When Ga0.8In0.2As (alloy, F-43m) is measured, the band gap is 1.13 eV (film, 300 K, direct, epitaxial single crystal on (100) GaAs, n = 1e17 to 1e18 cm-3, electroreflectance). According to HSE06, monoclinic indium gallium arsenide (InGa$_{4}$As$_{5}$) (Cm) has a calculated width of the largest electronic gap close to E$_{F}$ of 0.458 eV and a calculated energy gap between occupied and unoccupied states of 0.458 eV.
According to HSE06, a Sn substitutional on Nb (site 1 of 2) in orthorhombic tantalum niobium bismuth oxide (TaNb$_{2}$BiO$_{10}$) (Amm2) (1 of 4 replaced) (remark: doubtful) has a calculated width of the largest electronic gap close to E$_{F}$ of 1.633 eV.
According to PBE, the neutral Mg self-interstitial in monoclinic magnesium mercury zinc telluride (Mg$_{2}$Hg$_{2}$ZnTe$_{5}$) (Cm) (supercell of 30 atoms) has a calculated width of the largest electronic gap close to E$_{F}$ of 0.910 eV and a calculated energy gap between occupied and unoccupied states of 0.910 eV.
At the PBE level, a vanadium substitutional on W in rhombohedral lithium titanium tungsten oxide (Li$_{2}$TiWO$_{6}$) (R3) (1 of 4 replaced) shows a calculated width of the largest electronic gap close to E$_{F}$ of 2.648 eV and a calculated energy gap between occupied and unoccupied states of 0.000 eV.
According to PBE0@PBE, a neutral Ge-on-Si antisite (site 7 of 9) in rhombohedral GeSi$_{9}$ (R3m) (supercell of 40 atoms) has a calculated width of the largest electronic gap close to E$_{F}$ of 1.708 eV and a calculated energy gap between occupied and unoccupied states of 1.708 eV.
At the PBE0 level, a S substitutional on I (next to 2 Cd) in tetragonal cadmium mercury iodide (CdHgI$_{4}$) (P$\bar{4}$m2) (1 of 16 replaced) (remark: doubtful) shows a calculated width of the largest electronic gap close to E$_{F}$ of 1.491 eV.
According to r2SCAN0, trigonal Sn$_{2}$Ge$_{3}$Si$_{3}$ (P3m1) (remark: doubtful) has a calculated width of the largest electronic gap close to E$_{F}$ of 0.355 eV and a calculated energy gap between occupied and unoccupied states of 0.355 eV.
According to PBEsol, tetragonal scandium aluminum nitride (Sc$_{3}$AlN$_{4}$) (I4/mmm) has a calculated width of the largest electronic gap close to E$_{F}$ of 0.318 eV and a calculated energy gap between occupied and unoccupied states of 0.318 eV.